Calculated properties

Q: What does PET-OMAD-S (machine-learned potential) give for ZnCuHf2Si4 [P-4m2]?
A: The cell volume per atom is 15 Å³ per atom.

Q: What does PET-OMAD-S (machine-learned potential) give for CrB-type HfAl [Cmcm] (at 20 GPa)?
A: The cell volume per atom is 16 Å³ per atom.

Task: estimate the SevenNet-l3i5 (machine-learned potential) result for Li2ClF [P4/mmm].
Answer: cell volume per atom 13 Å³ per atom

Task: estimate the DFT (PBE) result for Ga3AlN2As2 [P3m1] (at 2.5 GPa).
Answer: cell volume per atom 17 Å³ per atom

Task: estimate the SevenNet-l3i5 (machine-learned potential) result for ZrWTi2O8 [Pmmm].
Answer: cell volume per atom 12 Å³ per atom

Q: What does DFT (PBEsol) give for Sn2PtPd [Pmn21]?
A: The cell volume per atom is 19 Å³ per atom.

Task: estimate the GFN1-xTB (tight binding) result for ordered Sn0.375Ge0.625 [Pm] (at 2 GPa).
Answer: cell volume per atom 26 Å³ per atom

Task: estimate the SevenNet-0 (machine-learned potential) result for Hg3CdS2Te2 [Cmm2].
Answer: cell volume per atom 32 Å³ per atom